Simulation summary

W(110) (clean surface), reaction [C2H6N]* + HfCl4 → Cl* + [C2H6N]HfCl3 at a full inhibitor layer of tris(dimethylamino)(methyl)silane (bound by SiMe(NMe2)3 → SiC5H15N2* + C2H6N*; 1.3 per nm²), surface cell area 1.48 nm² | rev-vdW-DF2//r²SCAN+rVV10 (remark: not checked against measurements; an unconfirmed saddle) | E_TS relative to the separated reactants 1.24 eV | ΔE‡ (from the adsorbed state) 1.64 eV
amorphous SiO2 with 4.1×10¹⁴ OH/cm², reaction Mo(CO)6 → Mo(CO)5* + CO at a full inhibitor layer of pivalic acid (bound by tBuCOOH + OH* → C5H9O2* + H2O; 2.8 per nm²), less one molecule per cell,, surface cell area 1.45 nm² | HSE06-D3(BJ)//r²SCAN+rVV10 (remark: not checked against measurements; one patch of a glass that a learned potential made; the slab has a lower form) | E_TS relative to the separated reactants 0.67 eV | ΔE‡ (from the adsorbed state) 1.41 eV | shift of the transition-state energy by the inhibitor, inhibited less uninhibited surface, each at its best site 0.41 eV | reaction energy with the products still adsorbed, referenced to the separated reactants 0.26 eV | ΔE_rxn (separated reactants → separated products) 0.55 eV
amorphous HfO2 with 6.7×10¹⁴ OH/cm², reaction [C6H5N]H* + Ru(EtCp)2 → [C6H5N]Ru(EtCp)* + EtCpH (Ru(EtCp)2 = bis(ethylcyclopentadienyl)ruthenium) at a full inhibitor layer of aniline (bound by aniline + OH* → C6H6N* + H2O; 4.2 per nm²), less one molecule per cell,, surface cell area 1.19 nm² | optB88-vdW//r²SCAN+rVV10 (remark: not checked against measurements; one patch of a glass that a learned potential made) | E_TS relative to the separated reactants 1.70 eV | ΔE‡ (from the adsorbed state) 2.70 eV | reaction energy with the products still adsorbed, referenced to the separated reactants 1.11 eV | ΔE_rxn (separated reactants → separated products) 1.54 eV
hydroxylated monoclinic ZrO2 (-111) surface with a bridging OH density of 4.5 nm⁻², reaction O-H* + HfCpCl3 → O-Hf(C5H5)Cl2* + HCl (HfCpCl3 = trichloro(cyclopentadienyl)hafnium), surface cell area 1.33 nm² | optB88-vdW//r²SCAN+rVV10 (remark: r2SCAN+rVV10 missed its lab check on barriers; a higher saddle may lie on the way; an unconfirmed saddle) | E_TS relative to the separated reactants -1.33 eV
Ru(0001) (clean surface), reaction HfCl4 → HfCl3* + Cl* at a full inhibitor layer of butylamine (bound by BuNH2 → C4H10N* + ½ H2; 2.5 per nm²), surface cell area 1.57 nm² | r²SCAN+rVV10 (remark: not checked against measurements; the inhibitors move aside, over an unknown barrier) | E_TS relative to the separated reactants -2.00 eV | shift of the transition-state energy by the inhibitor, inhibited less uninhibited surface, each at its best site 0.82 eV | reaction energy with the products still adsorbed, referenced to the separated reactants -2.40 eV
Cu(111) (clean surface), reaction RuO4 → RuO3* + O* at a full inhibitor layer of ethanol (bound by EtOH → C2H5O* + ½ H2; 4.7 per nm²), less one molecule per cell,, surface cell area 1.48 nm² | r²SCAN+rVV10 (remark: not checked against measurements; an unconfirmed saddle; the inhibitors move aside, over an unknown barrier) | E_TS relative to the separated reactants -3.21 eV | ΔE‡ (from the adsorbed state) 0.57 eV | shift of the transition-state energy by the inhibitor, inhibited less uninhibited surface, each at its best site -0.40 eV
clean TiN(100) surface, reaction [C2H5O]* + Mo(PhEt)2 → [C2H5O]Mo(PhEt)* + PhEt (Mo(PhEt)2 = bis(ethylbenzene)molybdenum) at a full inhibitor layer of ethanol (bound by EtOH → C2H5O* + ½ H2; 6.7 per nm²), less one molecule per cell,, surface cell area 1.78 nm² | optB88-vdW//r²SCAN+rVV10 (remark: not checked against measurements; an unconfirmed saddle) | E_TS relative to the separated reactants 1.46 eV | ΔE‡ (from the adsorbed state) 2.54 eV
β-Si3N4(0001) with mixed OH/NH termination (6.0 and 6.0 groups per nm², respectively), reaction O-[C3H9Si]* + MoO2Cl2 → O-MoOCl2(O[C3H9Si])* at a full inhibitor layer of (dimethylamino)trimethylsilane (bound by SiMe3(NMe2) + H* → SiC3H9* + C2H7N; 2.0 per nm²), surface cell area 1.50 nm² | rev-vdW-DF2//r²SCAN+rVV10 (remark: not checked against measurements; the slab has a lower form) | E_TS relative to the separated reactants 1.93 eV | ΔE‡ (from the adsorbed state) 2.22 eV | reaction energy with the products still adsorbed, referenced to the separated reactants -0.14 eV
amorphous Al2O3 with 7.2×10¹⁴ OH/cm², reaction W(CO)6 → W(CO)5* + CO at a full inhibitor layer of aniline (bound by aniline + OH* → C6H6N* + H2O; 4.5 per nm²), less one molecule per cell,, surface cell area 1.11 nm² | r²SCAN+rVV10 (remark: not checked against measurements; from a constrained structure, not a true saddle; one patch of a glass that a learned potential made; the slab has a lower form) | E_TS relative to the separated reactants 2.25 eV | ΔE‡ (from the adsorbed state) 2.73 eV | shift of the transition-state energy by the inhibitor, inhibited less uninhibited surface, each at its best site 1.71 eV
amorphous TiO2 with 4.1×10¹⁴ OH/cm², reaction O-H* + MoO2Cl2 → O-MoO2Cl* + HCl at a full inhibitor layer of bis(dimethylamino)dimethylsilane (bound by SiMe2(NMe2)2 + H* → SiC4H12N* + C2H7N; 2.0 per nm²), surface cell area 1.46 nm² | HSE06-D3(BJ)//r²SCAN+rVV10 (remark: not checked against measurements; one patch of a glass that a learned potential made) | E_TS relative to the separated reactants -0.05 eV | ΔE‡ (from the adsorbed state) 1.23 eV | shift of the transition-state energy by the inhibitor, inhibited less uninhibited surface, each at its best site 1.02 eV | reaction energy with the products still adsorbed, referenced to the separated reactants -0.58 eV | ΔE_rxn (separated reactants → separated products) -0.25 eV
bare C54-TiSi2(001), reaction Hf(NMe2)4 → Hf(NMe2)3* + NMe2* (Hf(NMe2)4 = tetrakis(dimethylamido)hafnium) at a full inhibitor layer of aniline (bound by aniline → C6H6N* + H*; 4.5 per nm²), less one molecule per cell,, 1.57 nm² cell | r²SCAN+rVV10 (remark: not checked against measurements; other bonds change too; the slab has a lower form) | E_TS relative to the separated reactants 0.69 eV | ΔE‡ (from the adsorbed state) 1.59 eV | shift of the transition-state energy by the inhibitor, inhibited less uninhibited surface, each at its best site 3.51 eV | reaction energy with the products still adsorbed, referenced to the separated reactants -0.17 eV
amorphous SiBCN with 8 at.% H (Si28B24N54C8H10 model), reaction Si-C + NH3 → Si-NH2 + H-C of one molecule with one Si-C bond, one bond chosen as representative, 1.88 Å long, coordination 3 N + 1 C at the attacked Si and 1 B + 3 Si at the leaving C, angles to the bond at that C 77°, 99°, 115° | r²SCAN on r²SCAN+rVV10 geometries (remark: barely checked against measurements; the glass is a bond-switching model; other bonds change too; this glass's gap and easiest reactions may be those of defects; probably about 0.2 eV too low, to judge by coupled cluster on molecules; the highest of 2 saddles; the H passes by way of another atom; a higher saddle may lie on the way; the search may have missed a lower form; counted from a lower form of the glass) | transition state energy E_TS (referenced to the free gas and pristine glass) 3.20 eV
Al2SiO5 glass, reaction Si-O + H2O → Si-OH + H-O of one molecule with one Si-O bond, a single typical 1.6 Å bond between the attacked Si (bound to 4 O) and the leaving O (bound to 2 Si, bond angle 137°) | rev-vdW-DF2 on r²SCAN+rVV10 geometries (remark: barely checked against measurements; a learned potential made the glass; other bonds change too; probably about 0.2 eV too low, to judge by coupled cluster on molecules; the search is unsure in glasses with a metal; the attacked bond doesn't fully break; a higher saddle may lie on the way) | transition state energy E_TS (referenced to the free gas and pristine glass) 1.63 eV
glassy phosphosilicate network of composition Si32P4O74 with 0.125 P atoms per Si, reaction P=O + NH3 → P(NH2)-OH of one molecule with one P=O bond, minimum over the sampled bonds of this type | r²SCAN on r²SCAN+rVV10 geometries (remark: barely checked against measurements; the glass is a bond-switching model; probably about 0.2 eV too low, to judge by coupled cluster on molecules) | transition state energy E_TS (referenced to the free gas and pristine glass) 1.36 eV
amorphous Ta2O5 with 4.7×10¹⁴ OH/cm², reaction O-[C5H13O2Si]* + Hf(NMe2)4 → O-Hf(NMe2)3* + [C5H13O2Si]NMe2 (Hf(NMe2)4 = tetrakis(dimethylamido)hafnium) at a full inhibitor layer of trimethoxy(propyl)silane (bound by Si(nPr)(OMe)3 + H* → SiC5H13O2* + CH4O; 1.6 per nm²), less one molecule per cell,, surface cell area 1.27 nm² | optB88-vdW//r²SCAN+rVV10 (remark: not checked against measurements; from a constrained structure, not a true saddle; one patch of a glass that a learned potential made; other bonds change too; the slab has a lower form) | E_TS relative to the separated reactants 0.31 eV
SrTiO3 glass, reaction Sr-O + H2O → Sr-OH + H-O of one molecule with one Sr-O bond, at a representative 2.59 Å Sr–O bond, with the attacked Sr coordinated by 7 O, and the leaving O by 1 Ti and 3 Sr at 106°, 110° and 118° to that bond | PBE0-D3(BJ) on r²SCAN+rVV10 geometries (remark: barely checked against measurements; a learned potential made the glass; other bonds change too; probably about 0.2 eV too low, to judge by coupled cluster on molecules; the search is unsure in glasses with a metal; the attacked bond doesn't fully break) | transition state energy E_TS (referenced to the free gas and pristine glass) 0.19 eV | barrier height from the molecule's lowest-energy configuration adjacent to the bond 0.40 eV
disordered RuO2 layer on Ru(0001), with 3.8 OH per nm² (a model of ruthenium's native oxide), reaction O-[C3H9Si]* + MoCl5 → O-MoCl4* + [C3H9Si]Cl at a full inhibitor layer of (dimethylamino)trimethylsilane (bound by SiMe3(NMe2) + H* → SiC3H9* + C2H7N; 2.5 per nm²), less one molecule per cell,, 1.57 nm² cell | rev-vdW-DF2//r²SCAN+rVV10 (remark: not checked against measurements; a surface atom is drawn up, over an unknown barrier; an unconfirmed saddle; its electronic state is in doubt; one patch of a glass that a learned potential made; other bonds change too) | E_TS relative to the separated reactants 0.77 eV | ΔE‡ (from the adsorbed state) 2.32 eV
porous organosilicate glass (SiCOH) with two methyl groups to three Si (modelled as Si27C18O45H54), reaction Si-O + H2O → Si-OH + H-O of one molecule with one Si-O bond, at one 1.61 Å bond picked for a low transition state, with the attacked Si bonded to 4 O, and the leaving O to 2 Si at an angle of 133° to the bond | r²SCAN on r²SCAN+rVV10 geometries (remark: barely checked against measurements; the glass is a bond-switching model; probably about 0.2 eV too low, to judge by coupled cluster on molecules) | transition state energy E_TS (referenced to the free gas and pristine glass) 1.11 eV | barrier height from the molecule's lowest-energy configuration adjacent to the bond 1.41 eV
bare Mo(110), reaction Mo(NMe2)4 → Mo(NMe2)3* + NMe2* (Mo(NMe2)4 = tetrakis(dimethylamido)molybdenum) at a full inhibitor layer of bis(dimethylamino)dimethylsilane (bound by SiMe2(NMe2)2 → SiC6H17N2* + ½ H2; 2.0 per nm²), less one molecule per cell,, 1.54 nm² cell | rev-vdW-DF2//r²SCAN+rVV10 (remark: not checked against measurements; from a constrained structure, not a true saddle; the inhibitors move aside, over an unknown barrier) | E_TS relative to the separated reactants -1.12 eV | ΔE‡ (from the adsorbed state) 0.30 eV | shift of the transition-state energy by the inhibitor, inhibited less uninhibited surface, each at its best site 2.73 eV